Crystal & Space group & System & Theory & Remark & Typical nearest-neighbour Al–Al separation [Å] & Typical nearest-neighbor distance from Al to Ti [Å] & Typical nearest-neighbour Ti–Ti separation [Å] \\
\hline
hexagonal trititanium aluminide & P6$_{3}$/mmc & randomly distributed Al vacancies, 6.2 per 100 lattice sites, or 25% of the Al sites & PBEsol & the lattice partly rebuilt itself on relaxing; a cell changed shape, which a film might not allow; not fully relaxed & 3.93 & 2.76 & 2.75 \\